## orthorhombic bismuth niobate
r2SCAN0 results
remark: of the electrons alone, at long wavelengths
n: 2.21
optical birefringence: 0.0458

## yttrium orthoaluminate (YAlO3) [Pnma]
PBE+D3 results
remark: of the electrons alone, at long wavelengths
n: 2.03
optical birefringence: 0.0359
experiment: refractive index = 1.95, size of the birefringence = 0.017 (single crystal, at 589 nm)

## ordered Ba0.6Sr0.4TiO3 [C2/m]
PBE0 results
remark: of the electrons alone, at long wavelengths
n: 2.30
optical birefringence: 0.00338
experiment: Ba0.6Sr0.4TiO3 (alloy, Pm-3m): refractive index = 2.25 (film, at 800 nm, Mn-doped)

## samarium aluminate (SmAlO3) [Pnma]
DFT-LDA results
remark: of the electrons alone, at long wavelengths
n: 2.10
optical birefringence: 0.0449

## rutile titanium dioxide
PBE0 results
remark: of the electrons alone, at long wavelengths
n: 2.44
optical birefringence: 0.214
experiment: refractive index = 2.9 (rutile, larger of the two principal indices), size of the birefringence = 0.287 (rutile, mean value)

## calcium gallate (CaGa2O4) [Pna2_1]
PBE0 results
remark: of the electrons alone, at long wavelengths
n: 1.76
optical birefringence: 0.0397
experiment: CaGa2O4 (phase not stated): refractive index = 1.778 (at 589 nm, greatest principal value)

## bismuthinite (bismuth(III) sulfide) [Pnma]
revPBE+D3 results
remark: of the electrons alone, at long wavelengths
n: 3.92
optical birefringence: 0.306

## rocksalt barium selenide [Fm-3m], on the r2SCAN+rVV10 structure
HSE06 hybrid DFT results
remark: on the structure from r²SCAN+rVV10, of the electrons alone, at long wavelengths
n: 2.17
optical birefringence: 0.000
experiment: refractive index = 2.23 (at 675 nm)

## yttrium iron garnet (YIG), on the r2SCAN+U structure
r2SCAN+U with independent particles and r2SCAN+U's gap, at long wavelengths results
n: 2.20
optical birefringence: 0.000
experiment: refractive index = 2.22 (single crystal, at 1153 nm)

## T′-neodymium cuprate, on the r2SCAN structure
HSE06 hybrid DFT results
remark: on the structure from r²SCAN, of the electrons alone, at long wavelengths
n: 2.17
optical birefringence: 0.268

## perovskite KZnF3 [Pm-3m], on the r2SCAN structure
r2SCAN with independent particles and G0W0's gap, at 589 nm results
n: 1.44
optical birefringence: 0.000
experiment: refractive index = 1.53 (at 589 nm)

## cubic KTO, on the r2SCAN structure
DFT (PBEsol) results
remark: on the structure from r²SCAN, of the electrons alone, at long wavelengths
n: 2.34
optical birefringence: 0.000
experiment: refractive index = 2.24 (cubic, single crystal, at 623 nm)